First-principles data

Calculations on Sc4TiIn5 (space group P4/mmm) with r²SCAN (remark: doubtful: two programs disagree under PBEsol) yield a magnetic moment of 0.27 μB/atom.
Calculations on ordered In₀.₅Al₀.₅S (space group C2/m, monoclinic) with optB86b-vdW yield a density of states within about 0.4 eV of the Fermi level of 0.071 states/eV per atom.
With r²SCAN+SOC, we obtain for Nb₄Mo₃Rh (space group Pmmm, orthorhombic) a density of states within about 0.4 eV of the Fermi level of 0.630 states/eV per atom.
Calculations on As substituting for O (1-fold site) in tetragonal PbTiO3 (space group P4mm) (1 in 18) with LDA yield a net spin moment of the cell of 0.942 μB and a largest spin moment on one atom of 0.531 μB.
With r²SCAN, we obtain for CuCdAlTe₃(010) surface (space group Cm, monoclinic) (4.3 Å film) an electron affinity of 3.13 eV.
Calculations on YAlN₂(010) surface (space group Pna2₁, orthorhombic) (3.5 Å film) with r²SCAN yield an ionization potential of 3.65 eV.
Calculations on ScHfN2 (space group P4/mmm) with PET-OMat-S (machine-learned potential) yield a formation energy of -1.97 eV/atom.
Calculations on YSc₂InN₄ (space group Pmmm, orthorhombic) with r²SCAN yield a lattice constant a of 3.295 Å, a lattice constant b of 4.701 Å and a lattice constant c of 6.519 Å.
Calculations on Rb₂TiF₅(100) surface (space group Immm, orthorhombic) (10.0 Å film) with optB88-vdW yield an ionization potential of 1.46 eV.
Calculations on MoPt3Cu2 (space group P4/mmm) with r²SCAN+SOC (remark: doubtful: it includes the strain energy of another functional's geometry) yield a formation energy of -0.24 eV/atom.
Calculations on a slab cut parallel to the (110) plane of NbRuRhAl (about 8 Å thick, with Ga for the outermost Al) with HSEsol yield a calculated band gap of 0.00 eV.
Calculations on a neutral missing Cd atom (site 4 of 6) in Cd₆Zn₂SSe₇ (space group P3m1, trigonal) (48-atom cell) with r²SCAN yield a mean outward shift of the defect site's first shell of neighbours of -0.241 Å and a largest shift of a host atom of 0.275 Å.